Relaxed structures from a DFT study of Ta(NtBu)(NEt2)3 adsorbed on bare rutile TiO2(110)

They can include metastable forms and reference structures, such as a clean host or a free molecule. Learned potentials proposed many of the starting structures, and made any amorphous part.

A slab (C16H55N4O104TaTi48), relaxed in r2SCAN+rVV10 with the first 72 atoms held:
228
Lattice="13.4659 0 0 -6.2412 11.3637 0 0 0 34" pbc="T T F"
H 0.753 0.41 5
H 3.339 1.83 5
H 5.926 3.251 5
H 8.512 4.671 5
H -2.368 6.092 5
H 0.219 7.512 5
H 2.805 8.933 5
H 5.391 10.353 5
H 6.344 0.696 5.433
O 2.668 1.247 5.391
H 8.93 2.116 5.433
O 5.254 2.667 5.391
H 11.517 3.537 5.433
O 7.84 4.088 5.391
H 0.637 4.957 5.433
O 10.427 5.508 5.391
H 3.224 6.378 5.433
O -0.453 6.929 5.391
H 5.81 7.798 5.433
O 2.134 8.349 5.391
H 8.396 9.219 5.433
O 4.72 9.77 5.391
H -2.483 10.639 5.433
O 7.306 11.19 5.391
O 6.733 0 6.001
O 9.319 1.421 6.001
O -1.56 2.841 6.001
O 1.026 4.261 6.001
O 3.612 5.682 6.001
O 6.199 7.102 6.001
O -4.681 8.523 6.001
O -2.095 9.943 6.001
Ti 0 0 7.27
O 11.562 0.402 7.27
Ti 8.026 0.71 7.27
O 4.49 1.019 7.27
Ti 2.586 1.421 7.27
O 0.682 1.822 7.27
Ti 10.612 2.131 7.27
O 7.077 2.439 7.27
Ti 5.173 2.841 7.27
O 3.269 3.243 7.27
Ti -0.267 3.551 7.27
O 9.663 3.86 7.27
Ti 7.759 4.261 7.27
O 5.855 4.663 7.27
Ti 2.319 4.972 7.27
O -1.217 5.28 7.27
Ti -3.121 5.682 7.27
O 8.441 6.084 7.27
Ti 4.905 6.392 7.27
O 1.37 6.7 7.27
Ti -0.534 7.102 7.27
O -2.438 7.504 7.27
Ti 7.492 7.813 7.27
O 3.956 8.121 7.27
Ti 2.052 8.523 7.27
O 0.148 8.925 7.27
Ti -3.388 9.233 7.27
O 6.542 9.541 7.27
Ti 4.638 9.943 7.27
O 2.735 10.345 7.27
Ti -0.801 10.653 7.27
O -4.337 10.962 7.27
O 6.733 0 8.538
O 9.319 1.421 8.538
O -1.56 2.841 8.538
O 1.026 4.261 8.538
O 3.612 5.682 8.538
O 6.199 7.102 8.538
O -4.681 8.523 8.538
O -2.095 9.943 8.538
O 2.601 1.403 9.295
O 5.186 2.82 9.301
O 7.782 4.25 9.301
O -3.094 5.668 9.307
O -0.515 7.085 9.294
O 2.087 8.515 9.292
O 4.662 9.93 9.309
O 7.229 11.339 9.3
Ti 1.259 0.667 10.416
Ti 0.836 7.803 10.406
Ti 3.874 2.107 10.464
O 0.354 2.416 10.546
Ti 6.488 3.521 10.45
O 2.948 3.824 10.543
Ti 9.081 4.969 10.464
O 5.54 5.245 10.54
Ti -1.798 6.404 10.475
O 8.13 6.669 10.544
O -2.746 8.095 10.544
O -0.164 9.526 10.535
O 2.407 10.945 10.547
O 4.836 0.407 10.56
O 11.239 1.007 10.556
O 7.419 1.831 10.552
O 10.004 3.251 10.566
O -0.875 4.667 10.575
O 1.714 6.08 10.559
O 4.301 7.488 10.567
O 6.901 8.919 10.573
Ti 3.446 9.245 10.569
O -3.987 10.348 10.564
Ti 5.879 10.6 10.589
Ti 0.513 11.329 10.6
Ti 9.339 1.404 10.682
Ti -1.549 2.829 10.659
Ti 1.034 4.242 10.678
Ti 3.635 5.658 10.668
Ti 6.217 7.078 10.662
Ti -4.673 8.52 10.666
Ti -2.076 9.933 10.681
O 0.021 0.015 11.835
O 2.597 1.417 11.829
O 5.188 2.834 11.835
O 7.768 4.249 11.833
O -3.11 5.686 11.846
O -0.515 7.109 11.826
O 2.049 8.51 11.819
O 4.651 9.926 11.829
O 9.333 1.405 12.546
O 11.899 2.808 12.549
O 1.043 4.223 12.538
O 3.627 5.637 12.528
O 6.221 7.065 12.52
O -4.643 8.5 12.527
O -2.057 9.918 12.537
O 0.521 11.361 12.519
Ti 13.449 0.013 13.634
Ti 2.606 1.39 13.612
Ti 5.185 2.825 13.624
Ti 7.787 4.242 13.621
Ti -3.103 5.682 13.647
Ti -0.508 7.092 13.61
Ti 2.087 8.504 13.606
Ti 7.998 0.619 13.867
O 4.492 1.032 13.925
O 9.662 3.878 13.912
O -1.204 5.303 13.906
O 8.479 6.029 13.942
O 1.364 6.719 13.946
O 3.892 8.088 13.94
O 6.575 9.582 13.907
O 2.753 10.29 13.94
O -4.331 10.989 13.93
O 11.616 0.395 13.953
O 0.733 1.776 13.972
Ti 10.681 2.139 13.974
O 7.088 2.467 13.972
O 3.321 3.175 13.977
Ti -0.218 3.553 14.003
O 5.899 4.599 13.96
Ti 2.353 4.961 14.005
Ti 4.925 6.371 13.979
O -2.389 7.45 13.964
Ti 7.5 7.806 13.962
O 0.187 8.864 13.971
Ti -3.389 9.22 14.005
Ti -0.802 10.609 14
Ti 4.681 9.896 14.197
O 0.532 11.348 15.05
O -1.567 2.853 15.089
O 1.044 4.253 15.087
O 3.647 5.641 15.079
O 6.201 7.12 15.055
O 8.791 8.501 15.075
O -2.085 9.939 15.089
O 9.261 1.453 15.186
H -5.841 10.695 15.83
H -2.511 5.118 15.866
H 5.843 2.457 15.969
N 4.743 9.839 16.07
H 2.674 9.51 16.157
H 12.675 0.608 16.332
H 7.743 5.725 16.269
H 9.779 6.43 16.308
H 4.986 1.05 16.548
H 6.699 4.349 16.494
C 6.922 11.031 16.599
C -2.974 5.689 16.677
H 3.787 7.325 16.808
C 3.539 9.484 16.826
C 5.491 1.962 16.885
H 3.702 3.165 16.894
C 5.919 9.936 16.94
Ta 8.492 2.054 16.988
C 7.516 4.91 16.962
H 6.432 8.966 16.962
N 8.675 4.024 17.102
H -2.162 6.237 17.162
C 3.616 8.131 17.523
H -5.909 11.224 17.467
C 4.5 2.885 17.586
C 9.861 4.691 17.639
H 3.361 10.284 17.557
H -0.739 10.479 17.577
N 6.681 1.614 17.665
H 4.981 3.8 17.93
H 10.599 3.925 17.877
H 2.673 7.936 18.041
H 5.551 10.124 17.954
H 0.971 10.274 17.959
H 6.066 6.032 18.08
N 9.498 1.461 18.322
C 7.008 5.511 18.268
H 4.414 8.109 18.268
H 4.037 2.399 18.445
C 0.014 10.621 18.354
H 9.61 5.197 18.58
H 12.096 0.843 18.692
H 7.708 6.24 18.677
C 6.367 0.717 18.78
H 11.882 2.564 19.006
H 6.84 4.732 19.015
H -0.256 9.996 19.209
H 5.431 1.036 19.253
C 11.687 1.564 19.397
H 7.152 0.824 19.528
H 4.154 10.526 19.543
C 10.185 1.332 19.584
H 9.776 3.385 20.159
C 3.715 11.298 20.176
H 12.211 1.458 20.349
H 2.649 11.088 20.276
C 9.622 2.381 20.555
H 8.55 2.232 20.698
H 4.176 11.228 21.165
H 10.116 2.308 21.527

A slab (C16H55N4O104TaTi48), relaxed in r2SCAN+rVV10 with the first 72 atoms held:
228
Lattice="13.4659 0 0 -6.2412 11.3637 0 0 0 34" pbc="T T F"
H 0.753 0.41 5
H 3.339 1.83 5
H 5.926 3.251 5
H 8.512 4.671 5
H -2.368 6.092 5
H 0.219 7.512 5
H 2.805 8.933 5
H 5.391 10.353 5
H 6.344 0.696 5.433
O 2.668 1.247 5.391
H 8.93 2.116 5.433
O 5.254 2.667 5.391
H 11.517 3.537 5.433
O 7.84 4.088 5.391
H 0.637 4.957 5.433
O 10.427 5.508 5.391
H 3.224 6.378 5.433
O -0.453 6.929 5.391
H 5.81 7.798 5.433
O 2.134 8.349 5.391
H 8.396 9.219 5.433
O 4.72 9.77 5.391
H -2.483 10.639 5.433
O 7.306 11.19 5.391
O 6.733 0 6.001
O 9.319 1.421 6.001
O -1.56 2.841 6.001
O 1.026 4.261 6.001
O 3.612 5.682 6.001
O 6.199 7.102 6.001
O -4.681 8.523 6.001
O -2.095 9.943 6.001
Ti 0 0 7.27
O 11.562 0.402 7.27
Ti 8.026 0.71 7.27
O 4.49 1.019 7.27
Ti 2.586 1.421 7.27
O 0.682 1.822 7.27
Ti 10.612 2.131 7.27
O 7.077 2.439 7.27
Ti 5.173 2.841 7.27
O 3.269 3.243 7.27
Ti -0.267 3.551 7.27
O 9.663 3.86 7.27
Ti 7.759 4.261 7.27
O 5.855 4.663 7.27
Ti 2.319 4.972 7.27
O -1.217 5.28 7.27
Ti -3.121 5.682 7.27
O 8.441 6.084 7.27
Ti 4.905 6.392 7.27
O 1.37 6.7 7.27
Ti -0.534 7.102 7.27
O -2.438 7.504 7.27
Ti 7.492 7.813 7.27
O 3.956 8.121 7.27
Ti 2.052 8.523 7.27
O 0.148 8.925 7.27
Ti -3.388 9.233 7.27
O 6.542 9.541 7.27
Ti 4.638 9.943 7.27
O 2.735 10.345 7.27
Ti -0.801 10.653 7.27
O -4.337 10.962 7.27
O 6.733 0 8.538
O 9.319 1.421 8.538
O -1.56 2.841 8.538
O 1.026 4.261 8.538
O 3.612 5.682 8.538
O 6.199 7.102 8.538
O -4.681 8.523 8.538
O -2.095 9.943 8.538
O 2.609 1.408 9.306
O 5.195 2.829 9.31
O 7.774 4.244 9.312
O -3.103 5.662 9.305
O -0.512 7.086 9.306
O 2.075 8.505 9.311
O 4.655 9.922 9.308
O -6.222 11.348 9.303
Ti 1.331 0.673 10.457
O 11.251 0.989 10.544
Ti 3.924 2.095 10.478
O 0.368 2.409 10.549
Ti 6.494 3.509 10.49
Ti 9.077 4.929 10.468
Ti -1.797 6.352 10.462
O 8.127 6.672 10.549
Ti 0.795 7.773 10.472
O -2.756 8.088 10.543
Ti 3.378 9.192 10.482
O -0.165 9.508 10.544
Ti 5.961 10.616 10.465
O 2.42 10.928 10.548
O 4.832 0.406 10.559
O 7.422 1.828 10.566
O 10.007 3.248 10.566
O 2.952 3.83 10.553
O -0.873 4.668 10.565
O 5.539 5.252 10.556
O 1.714 6.086 10.568
O 4.3 7.508 10.574
O 6.886 8.928 10.564
O -3.995 10.349 10.559
Ti 9.347 1.386 10.677
Ti -1.532 2.808 10.681
Ti 1.054 4.226 10.691
Ti 3.639 5.645 10.69
Ti 6.225 7.067 10.69
Ti -4.658 8.488 10.681
Ti -2.069 9.905 10.671
Ti 0.519 11.327 10.672
O 2.593 1.416 11.841
O -3.107 5.682 11.841
O -0.521 7.088 11.844
O 4.659 9.939 11.845
O -6.225 11.353 11.84
O 5.181 2.835 11.851
O 7.771 4.267 11.854
O 2.063 8.504 11.855
O 9.35 1.388 12.517
O -1.532 2.818 12.528
O 1.047 4.238 12.539
O 3.631 5.652 12.538
O 6.228 7.076 12.537
O -4.665 8.499 12.531
O -2.078 9.91 12.512
O 0.507 11.338 12.514
Ti 2.599 1.404 13.634
Ti -3.105 5.67 13.634
Ti -0.517 7.08 13.638
Ti 4.657 9.925 13.646
Ti -6.226 11.35 13.632
Ti 5.189 2.812 13.675
Ti 7.779 4.242 13.658
Ti 2.067 8.509 13.66
O 4.473 1.029 13.917
O 7.087 2.452 13.889
O 9.673 3.884 13.918
O 3.963 8.147 13.933
O 0.179 8.86 13.949
O 2.764 10.288 13.919
O 11.608 0.349 13.952
Ti 8.042 0.692 13.989
O 0.718 1.76 13.974
Ti 10.636 2.114 13.992
O 3.307 3.175 13.99
Ti -0.25 3.534 14.021
O 5.898 4.598 13.973
Ti 2.336 4.954 14.023
O -1.226 5.303 13.963
O 8.491 6.023 13.985
Ti 4.927 6.367 14.013
O 1.359 6.723 13.971
O -2.393 7.447 13.97
Ti 7.51 7.794 14.024
Ti -3.377 9.213 13.995
O 6.535 9.57 13.97
Ti -0.784 10.631 13.978
O -4.346 10.989 13.954
O -2.086 9.951 15.048
O 9.327 1.417 15.062
O 11.914 2.823 15.079
O 1.042 4.245 15.09
O 3.629 5.676 15.089
O 6.212 7.085 15.089
O -4.661 8.512 15.082
O 0.508 11.336 15.06
H 5.657 2.6 15.881
H 4.001 10.603 15.945
H 8.426 3.417 16.011
H 2.944 8.495 16.107
H 6.963 4.412 16.373
H 1.206 8.767 16.409
H -1.427 8.499 16.646
H 4.962 1.185 16.672
C 7.867 3.952 16.784
C 5.476 2.122 16.885
C 2.201 8.784 16.869
C 3.836 10.587 17.042
H 3.623 3.201 17.117
H 8.495 4.762 17.162
H -2.835 10.575 17.188
H 10.181 0.278 17.323
H 4.961 8.739 17.295
N 2.481 10.149 17.316
H 5.92 10.206 17.436
N 6.741 1.81 17.497
H 1.985 6.747 17.568
C 4.561 3.065 17.659
C -1.491 8.234 17.701
C 4.951 9.762 17.677
H 5.001 4.055 17.793
C 7.534 2.965 17.905
H -2.398 7.643 17.853
H -0.629 7.623 17.976
C 2.242 7.73 17.971
C -2.811 10.305 18.244
Ta 1.072 11.33 18.166
H 8.477 2.601 18.328
N -0.381 10.322 18.275
H 3.233 7.667 18.421
H -3.699 9.707 18.467
H 4.339 2.649 18.644
C -1.537 9.51 18.556
H 7.035 3.511 18.72
H 1.525 7.991 18.753
H 4.849 9.723 18.762
H -2.844 11.215 18.847
H 9.875 0.4 19.436
N 7.872 0.327 20.044
C -1.532 9.111 20.038
H 5.184 0.83 20.173
H -2.365 8.438 20.254
H -0.599 8.601 20.287
C 9.295 0.316 20.362
H 3.251 9.536 20.533
H 6.041 2.267 20.738
H -1.626 9.991 20.675
C 5.774 1.24 20.995
H 9.541 1.21 20.953
C 3.497 10.428 21.113
C 7.021 0.405 21.229
H 4.574 10.444 21.296
H 0.495 10.767 21.574
H 5.148 1.256 21.89
H 7.604 0.86 22.041
H 2.994 10.353 22.079

A slab (C16H55N4O104TaTi48), relaxed in r2SCAN+rVV10 with the first 72 atoms held:
228
Lattice="13.4659 0 0 -6.2412 11.3637 0 0 0 34" pbc="T T F"
H 0.753 0.41 5
H 3.339 1.83 5
H 5.926 3.251 5
H 8.512 4.671 5
H -2.368 6.092 5
H 0.219 7.512 5
H 2.805 8.933 5
H 5.391 10.353 5
H 6.344 0.696 5.433
O 2.668 1.247 5.391
H 8.93 2.116 5.433
O 5.254 2.667 5.391
H 11.517 3.537 5.433
O 7.84 4.088 5.391
H 0.637 4.957 5.433
O 10.427 5.508 5.391
H 3.224 6.378 5.433
O -0.453 6.929 5.391
H 5.81 7.798 5.433
O 2.134 8.349 5.391
H 8.396 9.219 5.433
O 4.72 9.77 5.391
H -2.483 10.639 5.433
O 7.306 11.19 5.391
O 6.733 0 6.001
O 9.319 1.421 6.001
O -1.56 2.841 6.001
O 1.026 4.261 6.001
O 3.612 5.682 6.001
O 6.199 7.102 6.001
O -4.681 8.523 6.001
O -2.095 9.943 6.001
Ti 0 0 7.27
O 11.562 0.402 7.27
Ti 8.026 0.71 7.27
O 4.49 1.019 7.27
Ti 2.586 1.421 7.27
O 0.682 1.822 7.27
Ti 10.612 2.131 7.27
O 7.077 2.439 7.27
Ti 5.173 2.841 7.27
O 3.269 3.243 7.27
Ti -0.267 3.551 7.27
O 9.663 3.86 7.27
Ti 7.759 4.261 7.27
O 5.855 4.663 7.27
Ti 2.319 4.972 7.27
O -1.217 5.28 7.27
Ti -3.121 5.682 7.27
O 8.441 6.084 7.27
Ti 4.905 6.392 7.27
O 1.37 6.7 7.27
Ti -0.534 7.102 7.27
O -2.438 7.504 7.27
Ti 7.492 7.813 7.27
O 3.956 8.121 7.27
Ti 2.052 8.523 7.27
O 0.148 8.925 7.27
Ti -3.388 9.233 7.27
O 6.542 9.541 7.27
Ti 4.638 9.943 7.27
O 2.735 10.345 7.27
Ti -0.801 10.653 7.27
O -4.337 10.962 7.27
O 6.733 0 8.538
O 9.319 1.421 8.538
O -1.56 2.841 8.538
O 1.026 4.261 8.538
O 3.612 5.682 8.538
O 6.199 7.102 8.538
O -4.681 8.523 8.538
O -2.095 9.943 8.538
O 2.603 1.411 9.294
O 5.182 2.828 9.307
O 7.773 4.246 9.301
O -3.097 5.676 9.301
O -0.511 7.092 9.295
O 2.084 8.521 9.299
O 4.652 9.929 9.309
O 7.227 11.344 9.293
Ti 1.261 0.679 10.406
Ti 9.078 4.96 10.449
Ti 0.83 7.829 10.416
Ti 3.887 2.091 10.475
O 0.366 2.42 10.548
Ti 6.476 3.525 10.462
Ti -1.776 6.375 10.464
O 8.126 6.671 10.539
O -2.758 8.095 10.547
O -0.175 9.517 10.55
O -3.998 10.339 10.549
O 4.824 0.405 10.555
O 11.244 1.012 10.554
O 7.414 1.832 10.557
O 10.005 3.256 10.552
O 2.953 3.835 10.563
O -0.869 4.677 10.555
O 5.54 5.251 10.553
O 1.724 6.085 10.559
O 4.305 7.494 10.57
Ti -4.667 8.513 10.601
O 6.897 8.919 10.562
Ti 3.434 9.259 10.589
Ti 5.875 10.601 10.57
O 2.403 10.945 10.56
Ti 9.333 1.411 10.662
Ti -1.544 2.823 10.668
Ti 1.053 4.249 10.679
Ti 3.629 5.671 10.659
Ti 6.212 7.085 10.684
Ti -2.085 9.921 10.68
Ti 0.51 11.341 10.666
O 0.029 0.001 11.819
O 2.594 1.401 11.828
O 5.185 2.826 11.845
O 7.775 4.262 11.832
O -3.11 5.676 11.835
O -0.521 7.092 11.83
O 2.057 8.494 11.834
O 4.653 9.944 11.829
O 9.333 1.423 12.518
O -1.541 2.85 12.528
O 1.042 4.266 12.539
O 6.218 7.082 12.549
O 8.789 8.489 12.52
O -2.099 9.934 12.537
O 0.485 11.351 12.524
O 3.654 5.679 12.55
Ti 2.59 1.407 13.612
Ti 5.184 2.819 13.646
Ti 7.764 4.255 13.618
Ti -3.102 5.673 13.623
Ti -0.524 7.109 13.613
Ti 2.098 8.486 13.633
Ti 7.221 11.357 13.607
O 11.657 0.409 13.947
O 7.069 2.462 13.918
O 3.287 3.194 13.919
O 9.652 3.897 13.949
O 5.892 4.616 13.933
O -2.409 7.461 13.942
Ti 7.553 7.875 13.872
O 3.931 8.099 13.944
O 0.171 8.871 13.934
O 6.554 9.571 13.934
O 2.734 10.28 13.905
Ti 8.049 0.69 13.959
O 4.473 1.048 13.958
O 0.719 1.777 13.955
Ti 10.626 2.124 13.979
Ti -0.27 3.536 14.007
Ti 2.301 4.944 14.005
O -1.237 5.32 13.969
O 8.463 6.03 13.979
Ti 4.867 6.358 13.975
O 1.349 6.72 13.965
Ti -3.355 9.252 13.999
Ti -0.77 10.643 14.004
O -4.343 10.997 13.963
Ti 4.628 9.962 14.193
O 8.771 8.523 15.048
O 9.341 1.385 15.054
O -1.568 2.858 15.079
O 1.037 4.247 15.088
O 3.647 5.649 15.091
O -2.076 9.927 15.089
O 0.517 11.361 15.073
O 6.279 7.054 15.193
H 1.665 9.177 15.81
H 4.594 3.385 15.911
H 9.659 6.162 16.009
H 7.77 2.927 16.109
N 4.555 10.014 16.065
H 6.626 10.311 16.168
H 5.779 2.076 16.327
H 2.85 7.894 16.318
H 8.798 4.29 16.48
H -2.959 7.544 16.641
C 2.364 8.837 16.58
C 5.059 2.804 16.713
H 11.788 1.157 16.788
C 5.756 10.358 16.829
C 7.997 3.662 16.887
C -3.479 6.629 16.948
C 3.37 9.928 16.924
H 2.862 10.901 16.937
H -1.694 5.418 16.985
Ta 6.988 6.476 17.026
N 6.83 4.508 17.15
H 4.255 2.237 17.188
H 1.724 8.647 17.444
C 11.934 0.355 17.512
H -3.477 9.46 17.644
H 5.913 9.563 17.57
C 5.685 3.786 17.696
C -2.512 5.688 17.658
N 8.783 6.971 17.707
H 9.487 2.445 17.835
H 3.728 9.743 17.942
H 12.871 0.537 18.044
H 4.933 4.521 17.981
H 10.46 4.769 17.972
H -5.196 9.681 17.968
C 8.537 2.913 18.099
H 11.125 0.397 18.244
N 5.948 7.053 18.341
H 7.858 2.12 18.416
C -4.257 9.327 18.397
H -2.072 6.155 18.54
H 5.978 3.253 18.61
H 3.335 7.642 18.685
C 9.072 7.871 18.826
H 8.695 3.593 18.94
H 3.576 5.924 18.986
H -3.475 7.546 19.328
H -4.01 9.955 19.256
C 3.749 6.923 19.389
H 5.009 9.347 19.538
C 5.244 7.18 19.594
H 8.265 7.775 19.551
H 5.675 5.137 20.191
C 5.444 8.583 20.183
H 3.211 7.012 20.336
H 6.505 8.807 20.303
C 5.811 6.146 20.579
H 6.879 6.311 20.732
H 4.963 8.652 21.161
H 5.305 6.22 21.545

A slab (C16H55N4O104TaTi48), relaxed in r2SCAN+rVV10 with the first 72 atoms held:
228
Lattice="13.4659 0 0 -6.2412 11.3637 0 0 0 34" pbc="T T F"
H 0.753 0.41 5
H 3.339 1.83 5
H 5.926 3.251 5
H 8.512 4.671 5
H -2.368 6.092 5
H 0.219 7.512 5
H 2.805 8.933 5
H 5.391 10.353 5
H 6.344 0.696 5.433
O 2.668 1.247 5.391
H 8.93 2.116 5.433
O 5.254 2.667 5.391
H 11.517 3.537 5.433
O 7.84 4.088 5.391
H 0.637 4.957 5.433
O 10.427 5.508 5.391
H 3.224 6.378 5.433
O -0.453 6.929 5.391
H 5.81 7.798 5.433
O 2.134 8.349 5.391
H 8.396 9.219 5.433
O 4.72 9.77 5.391
H -2.483 10.639 5.433
O 7.306 11.19 5.391
O 6.733 0 6.001
O 9.319 1.421 6.001
O -1.56 2.841 6.001
O 1.026 4.261 6.001
O 3.612 5.682 6.001
O 6.199 7.102 6.001
O -4.681 8.523 6.001
O -2.095 9.943 6.001
Ti 0 0 7.27
O 11.562 0.402 7.27
Ti 8.026 0.71 7.27
O 4.49 1.019 7.27
Ti 2.586 1.421 7.27
O 0.682 1.822 7.27
Ti 10.612 2.131 7.27
O 7.077 2.439 7.27
Ti 5.173 2.841 7.27
O 3.269 3.243 7.27
Ti -0.267 3.551 7.27
O 9.663 3.86 7.27
Ti 7.759 4.261 7.27
O 5.855 4.663 7.27
Ti 2.319 4.972 7.27
O -1.217 5.28 7.27
Ti -3.121 5.682 7.27
O 8.441 6.084 7.27
Ti 4.905 6.392 7.27
O 1.37 6.7 7.27
Ti -0.534 7.102 7.27
O -2.438 7.504 7.27
Ti 7.492 7.813 7.27
O 3.956 8.121 7.27
Ti 2.052 8.523 7.27
O 0.148 8.925 7.27
Ti -3.388 9.233 7.27
O 6.542 9.541 7.27
Ti 4.638 9.943 7.27
O 2.735 10.345 7.27
Ti -0.801 10.653 7.27
O -4.337 10.962 7.27
O 6.733 0 8.538
O 9.319 1.421 8.538
O -1.56 2.841 8.538
O 1.026 4.261 8.538
O 3.612 5.682 8.538
O 6.199 7.102 8.538
O -4.681 8.523 8.538
O -2.095 9.943 8.538
O 2.607 1.407 9.306
O 5.191 2.827 9.31
O 7.775 4.245 9.306
O -3.098 5.668 9.305
O -0.509 7.088 9.314
O 2.066 8.502 9.313
O 4.654 9.926 9.306
O -6.224 11.348 9.304
Ti 1.325 0.67 10.462
O 11.247 0.988 10.549
Ti 3.918 2.089 10.473
O 0.366 2.407 10.548
Ti 6.498 3.511 10.475
Ti 9.09 4.932 10.457
Ti -1.784 6.353 10.474
O 8.126 6.669 10.548
Ti 0.79 7.774 10.495
O -2.755 8.089 10.548
Ti 3.372 9.185 10.472
Ti 5.961 10.609 10.464
O 2.42 10.932 10.548
O 4.832 0.409 10.558
O 7.421 1.829 10.558
O 10.007 3.248 10.56
O 2.954 3.83 10.551
O -0.873 4.666 10.565
O 5.541 5.25 10.552
O 1.714 6.086 10.574
O 4.301 7.507 10.565
O 6.884 8.928 10.56
O -0.166 9.51 10.555
O -3.997 10.35 10.557
Ti 9.348 1.385 10.679
Ti -1.533 2.804 10.686
Ti 1.055 4.225 10.687
Ti 3.638 5.645 10.688
Ti 6.225 7.065 10.686
Ti -4.655 8.486 10.678
Ti -2.071 9.906 10.673
Ti 0.521 11.33 10.673
O 2.592 1.418 11.84
O 7.774 4.255 11.842
O -3.111 5.668 11.839
O 4.657 9.933 11.842
O -6.23 11.356 11.843
O 5.185 2.837 11.856
O -0.527 7.084 11.857
O 2.078 8.514 11.857
O 9.34 1.404 12.523
O -1.54 2.817 12.532
O 1.047 4.226 12.532
O 3.639 5.654 12.533
O 6.218 7.08 12.533
O -4.67 8.503 12.523
O -2.086 9.924 12.513
O 0.511 11.356 12.514
Ti 2.598 1.407 13.633
Ti 7.776 4.25 13.635
Ti -3.105 5.667 13.632
Ti 4.656 9.928 13.636
Ti -6.227 11.352 13.638
Ti 5.187 2.828 13.661
Ti -0.521 7.093 13.671
Ti 2.066 8.51 13.668
O 4.476 1.038 13.92
O 7.077 2.467 13.95
O -1.234 5.301 13.949
O 1.365 6.723 13.918
O -2.413 7.444 13.941
O 0.181 8.882 13.889
O 2.785 10.296 13.949
O -4.343 10.988 13.937
O 11.604 0.343 13.967
Ti 8.048 0.696 13.991
O 0.722 1.762 13.979
Ti 10.631 2.117 14.012
O 3.305 3.181 13.974
Ti -0.253 3.537 14.017
O 9.652 3.886 13.96
O 5.897 4.605 13.977
Ti 2.337 4.953 14.007
O 8.48 6.024 13.967
Ti 4.923 6.379 14.018
Ti 7.509 7.796 14.012
O 3.959 8.152 13.955
Ti -3.374 9.219 13.989
O 6.541 9.572 13.966
Ti -0.789 10.649 13.983
O 9.336 1.401 15.07
O -1.546 2.829 15.082
O 1.036 4.266 15.082
O 3.618 5.677 15.083
O 6.215 7.09 15.082
O -4.655 8.503 15.071
O -2.077 9.931 15.058
O 0.507 11.345 15.053
H -0.903 8.1 16.009
H 5.784 2.372 16.15
H -0.022 6.499 16.126
H 1.424 9.329 16.058
H 2.238 7.696 16.162
H 4.285 1.55 16.604
C -0.464 7.347 16.669
C 1.775 8.526 16.713
H -5.175 10.291 16.663
H 2.209 0.278 16.809
H 4.423 3.318 16.825
C 4.958 2.366 16.873
H 7.697 1.734 17.007
H -1.278 6.951 17.28
H -3.006 9.405 17.328
H 2.546 8.954 17.359
C -4.574 10.871 17.366
H 8.037 0.09 17.477
C 0.595 8.017 17.565
C 7.683 1.049 17.862
H 1.574 6.132 18.03
H 0.99 0.006 18.063
C -3.594 9.941 18.074
N 6.316 0.888 18.349
C 5.531 2.112 18.27
N -0.002 9.116 18.256
H 9.637 1.704 18.524
H 6.145 2.969 18.578
C 1.12 6.975 18.56
H -4.161 9.185 18.636
C 8.638 1.555 18.939
H 4.694 2.069 18.976
N -2.662 10.642 18.95
Ta -0.679 10.554 19.083
H 0.301 6.6 19.176
H 1.87 7.421 19.216
H 8.3 2.507 19.355
H 2.383 0.92 19.531
H 8.702 0.834 19.757
C 2.952 0.097 19.985
H 2.458 9.493 20.376
H -5.052 10.271 20.433
H 3.746 0.584 20.568
C -4.181 10.683 20.945
N -0.059 10.422 20.978
H 0.341 8.385 21.062
H 5.869 1.111 21.19
C 2.183 9.425 21.431
H -3.625 9.857 21.393
C 0.668 9.298 21.562
H -4.543 11.334 21.743
C 6.182 0.261 21.808
H 2.683 8.557 21.866
H 2.562 10.314 21.938
H 7.207 0.505 22.125
H 0.399 9.187 22.62
H -1.993 11.324 22.744
C 5.278 0.172 23.035
H 5.296 1.112 23.59
H -0.639 10.746 23.714

The free adsorbate (C16H39N4Ta), relaxed in r2SCAN+rVV10:
60
C16H39N4Ta
Ta 0.104 0.156 -0.129
C -2.566 -2.68 -1.094
C -2.576 -1.605 0
C -3.806 -0.705 -0.178
C -2.624 -2.278 1.378
N -1.384 -0.815 -0.104
H -2.504 -2.215 -2.079
H -3.474 -3.288 -1.051
H -1.703 -3.337 -0.967
H -4.726 -1.29 -0.112
H -3.777 -0.212 -1.151
H -3.829 0.065 0.595
H -2.64 -1.525 2.167
H -1.741 -2.903 1.519
H -3.515 -2.903 1.475
C 1.528 -3.322 -0.536
C 1.325 -2.276 -1.623
N 1.463 -0.905 -1.131
C 2.66 -0.215 -1.594
C 3.968 -0.823 -1.097
H 0.8 -3.168 0.264
H 2.526 -3.252 -0.1
H 1.393 -4.331 -0.933
H 0.328 -2.402 -2.055
H 2.041 -2.44 -2.438
H 2.61 0.833 -1.268
H 2.671 -0.177 -2.695
H 3.997 -0.847 -0.006
H 4.821 -0.244 -1.456
H 4.085 -1.846 -1.458
C 1.303 3.451 -2.164
C 0.635 2.967 -0.88
N -0.308 1.87 -1.07
C -1.534 2.228 -1.771
C -2.518 3.018 -0.913
H 2.047 4.219 -1.941
H 0.579 3.886 -2.853
H 1.798 2.624 -2.676
H 0.149 3.815 -0.376
H 1.414 2.634 -0.18
H -1.299 2.796 -2.68
H -2.009 1.302 -2.101
H -2.092 3.964 -0.574
H -3.424 3.247 -1.479
H -2.798 2.435 -0.034
C -1.417 1.256 2.789
C -0.094 0.531 2.972
N 0.703 0.526 1.75
C 2.138 0.602 1.991
C 2.719 -0.645 2.649
H -2.005 1.229 3.708
H -2.002 0.787 1.995
H -1.247 2.298 2.511
H -0.282 -0.491 3.33
H 0.482 1.033 3.762
H 2.654 0.77 1.037
H 2.359 1.485 2.611
H 3.797 -0.547 2.791
H 2.266 -0.817 3.627
H 2.525 -1.521 2.026
